Simulation summary

Within DFT-LDA, ordered Ge0.75Si0.25 in P-3m1 (+2% (11-20) biaxial strain, out-of-plane dimension fixed) is found to have a mean nearest-neighbour distance of 2.430 Å, a shortest center-to-vertex distance in the Ge coordination polyhedron of 2.422 Å and a maximum distance from Ge to its first-shell neighbors of 2.491 Å.
HfWN in P31m (+2.4% (11-20) biaxial strain, out-of-plane dimension fixed) was studied in r2SCAN meta-GGA, where its mean nearest-neighbour distance equals 2.151 Å, its shortest center-to-vertex distance in the N coordination polyhedron equals 2.081 Å and its maximum distance from N to its first-shell neighbors equals 2.278 Å.
La2Sc2InN5 in C2/m (cell parameters taken from Y2Sc2InN5) was studied in DFT-LDA, where its mean nearest-neighbour distance equals 2.217 Å and its average of the 6 shortest interatomic distances from the La site equals 2.428 Å.
Within DFT (PBEsol), ordered Sc0.8In0.2N in I4/mmm (+3% [110] uniaxial strain, lateral dimensions fixed) is found to have a mean nearest-neighbour distance of 2.222 Å, a shortest center-to-vertex distance in the Sc coordination polyhedron of 2.197 Å and a maximum distance from Sc to its first-shell neighbors of 2.320 Å.
Within rev-vdW-DF2, iodine trifluoride in Cmc21 (+4.5% [001]/[010] shear strain) is found to have a mean nearest-neighbour distance of 2.019 Å, a shortest center-to-vertex distance in the F coordination polyhedron of 1.941 Å and a maximum distance from F to its first-shell neighbors of 2.260 Å.
Hg3Se2Te in Imm2 (cell parameters taken from Cd3Se2Te) was studied in DFT (PBE), where its mean nearest-neighbour distance equals 2.710 Å and its average of the 4 shortest interatomic distances from the Hg site equals 2.738 Å.
InGa5P3Sb3 in Cm (cell parameters taken from InGa5As3Sb3) was studied in DFT (PBEsol), where its mean nearest-neighbour distance equals 2.494 Å and its average of the 4 shortest interatomic distances from the P site equals 2.485 Å.
Hf2Si4C5 in R-3m (cell parameters taken from Ta2Si4C5) was studied in rVV10, where its mean nearest-neighbour distance equals 1.985 Å and its average of the 3 shortest interatomic distances from the Hf site equals 2.215 Å.
Within DFT (PBE), ordered Ge1.5Si1.5N4 in R-3m (cell parameters taken from Hf3Si3N8) is found to have a mean nearest-neighbour distance of 1.960 Å and an average of the 6 shortest interatomic distances from the Ge site of 2.095 Å.
MgW in Cmmm (-3% (010) biaxial strain, out-of-plane dimension fixed) was studied in DFT (PBEsol), where its mean nearest-neighbour distance equals 2.664 Å, its shortest center-to-vertex distance in the Mg coordination polyhedron equals 2.664 Å and its maximum distance from Mg to its first-shell neighbors equals 3.254 Å.
Within r2SCAN+D3(BJ), Hf3S2Se3Te in P3m1 (+2.4% (0001) biaxial strain, out-of-plane dimension fixed) is found to have a mean nearest-neighbour distance of 2.650 Å, a shortest center-to-vertex distance in the S coordination polyhedron of 2.567 Å and a maximum distance from S to its first-shell neighbors of 2.570 Å.
Within r2SCAN meta-GGA, ZrRu6Si6 in P6/mmm (cell parameters taken from ZrCo6Si6) is found to have a mean nearest-neighbour distance of 2.341 Å and an average of the 10 shortest interatomic distances from the Ru site of 2.416 Å.
Within DFT (PBEsol), a 2D sheet of antimony triselenide (strained +2% along both in-plane axes) is found to have a mean nearest-neighbour distance of 2.688 Å, an out-of-plane distance between the outermost atoms of 5.807 Å, a shortest center-to-vertex distance in the Sb coordination polyhedron of 2.602 Å and a maximum distance from Sb to its first-shell neighbors of 3.034 Å.
Within DFT (PBEsol), a 2D sheet of ZrSnS4 (strained +1% along both in-plane axes) is found to have a mean nearest-neighbour distance of 2.554 Å, an out-of-plane distance between the outermost atoms of 2.893 Å, a shortest center-to-vertex distance in the Zr coordination polyhedron of 2.550 Å and a maximum distance from Zr to its first-shell neighbors of 2.614 Å.
Within DFT (PBEsol), TiSiC2 in P63mc (cell parameters taken from ZrSiC2) is found to have a mean nearest-neighbour distance of 2.012 Å and an average of the 4 shortest interatomic distances from the Ti site of 2.093 Å.
TiPdGe in P-62m (cell parameters taken from TiCoGe) was studied in DFT (PBEsol), where its mean nearest-neighbour distance equals 2.407 Å and its average of the 12 shortest interatomic distances from the Pd site equals 2.654 Å.